{"compound": "TeAsI", "space_group": "No. 11", "system": "(100) plane strained biaxially by +1.2%", "method": "GW (G0W0@r2SCAN)", "calculated smallest direct gap [eV]": 1.433}
{"compound": "Cs4CdZnGe2", "space_group": "C2/m", "method": "DFT (r2SCAN)", "mean electron mass [m_e]": 0.52}
{"compound": "LaNiO₆Br", "space_group": "No. 149", "system": "at the lattice parameters of LaNiO₆I", "method": "DFT-PBEsol", "largest spin moment on one atom [μB]": 1.461}
{"compound": "Hf₄B₂GeZn", "space_group": "No. 187", "method": "PBEsol+SOC", "volume [Å³/atom]": 16.7}